{"formula": "amorphous InGaZnO4", "case": "O atom (bonded to 1 Ga and 2 Zn; 2.39 Å from the defect) at an O vacancy (charge 0; the missing O was bonded to 2 Ga and 2 Zn; nearest metals Ga at 1.4 Å, Zn at 1.6 Å, Zn at 2.3 Å, Ga at 2.4 Å and Zn at 3.5 Å)", "xc": "r2SCAN", "remark": "not checked against measurements; a learned potential made the glass; with the core hole its sign may differ", "initial-state oxygen 1s core-electron binding energy minus its mean value in the film without defects [eV]": -0.07, "O 1s binding energy shift in the initial-state approximation, relative to the same atom without the defect [eV]": -0.45}